compound	space group	system	theory	remark	result
bare Mo(110)	-	surface Mo atom (bonded to 10 Mo, and to F and W of the adsorbate; level with the adsorbate-free surface's top heavy atom; one of 2 alike) beside the adsorbed product of the step WF6 → WF5* + F*, coverage 0.89 per nm²	RPBE ΔSCF on r2SCAN+rVV10 geometries	its lab check passed, but had no case like this; the product may have lower forms	binding energy E$_{b}$ of the molybdenum 3d5/2 level with respect to the Fermi energy after calibration to one experimental line 227.82 eV; Mo 3d5/2 chemical shift referenced to the substrate's own Mo 3d5/2 line -0.08 eV
amorphous InGaZnO4 (cooled at 3 K/ps)	-	Zn atom (bonded to 4 O; to 5 O without the defect; 3.33 Å from the defect) at an O vacancy holding two H (charge +2; as one H on metal and a hydroxyl; the missing O was bonded to 1 In, 1 Ga and 2 Zn; nearest metals Ga at 1.9 Å, Zn at 2.1 Å, Zn at 2.5 Å, In at 2.6 Å and Ga at 3.5 Å)	HSE06 on r2SCAN geometries	such values missed their lab check; a learned potential made the glass; includes a lasting rearrangement of the glass	⁶⁷Zn quadrupolar coupling constant C_Q 25.6 MHz
monoclinic ZrO2	P21/c	Os on Zr's site, net spin 1 μB at charge -3 and 0 μB at charge -4, in a metastable form at charge -4	DD-r2SCAN + one-dimensional multiphonon theory with HSE06 coupling	one charge is never the lowest (negative U); it has rearranged away from the named sites; the repulsion is overstated; such values missed their lab check badly, and real capture can be far faster	direct multiphonon electron capture cross-section at room temperature, charge state -3 5.2e-21 cm²
aqueous Si-N bond-breaking etch reaction between two HF molecules and the SiF$_{3}$-N(SiH$_{3}$)$_{2}$ cluster model of SiN_x	-	microsolvated by 3 additional H2O, c(preassociated etchant) = 1 mol/L, associative path	PBE0-D3(BJ)/SMD//B3LYP-D4	this method missed its lab check; ωB97M-V's Si-N barriers are far below those from measured etch rates	ΔG‡(25 °C, largest rise from reactants or any earlier minimum) 44.0 kJ/mol; log10(k$_{Eyring}$/s⁻¹) per bond at 25 °C with 1 mol/L pre-associated etchant 5.1
Mo$_{3}$Si	Pm$\bar{3}$n, No. 223	free-standing (111) slab, 0.46 nm thick,, 7 atomic layers, Si-terminated on both sides, T = 300 K, transport along [10$\bar{1}$]	PBEsol + non-self-consistent spin-orbit coupling on rescaled r2SCAN geometries	not checked against measurements	ballistic-limit G/W (chemical potential shift Δμ = -0.2 eV) 1.33 G₀/nm; ballistic-limit G/W (chemical potential shift Δμ = -0.1 eV) 2.01 G₀/nm; ballistic-limit G/W (chemical potential shift Δμ = +0.1 eV) 2.51 G₀/nm; ballistic-limit G/W (chemical potential shift Δμ = +0.2 eV) 1.73 G₀/nm
HfB$_{12}$	Fm$\bar{3}$m, No. 225	crystal structure from r2SCAN	r2SCAN + spin-orbit coupling + Boltzmann transport with a constant mean free path	not checked against measurements	relative resistivity change in a transverse magnetic field (orbital effect, averaged over three axes, B times mean free path of 100 T nm) 0.25 %; relative resistivity change in a transverse magnetic field (orbital effect, averaged over three axes, B times mean free path of 1000 T nm) 12 %; relative resistivity change from orbital motion in a longitudinal magnetic field, averaged over three axes at Bℓ = 100 T nm 0.12 %; relative resistivity change from orbital motion in a longitudinal magnetic field, averaged over three axes at Bℓ = 1000 T nm 5.2 %
excess chlorine atom in a-MoN	-	in one cell, at the most stable site, with nearby atoms Mo 2.54, Mo 2.58, Mo 2.58, N 2.91 Å away, without zero-point energy	PBEsol on rescaled r2SCAN geometries	not checked against measurements; a site's energy may be too low, if the glass itself settled; a most stable site has a host atom moved to another place, and a lower one may have been missed; a learned potential made the glass	solution energy E$_{sol}$ at the lowest-energy site (per atom, referenced to Cl$_{2}$ gas) -1.67 eV
TiO$_{2}$ anatase	-	Imma-symmetry film with -1% equibiaxial strain in the (100) plane	r2SCAN+rVV10	not checked against measurements	ΔE$_{strain}$ relative to the unstrained structure 6.7 meV per formula unit; mean biaxial stress (negative if compressive) -3.4 GPa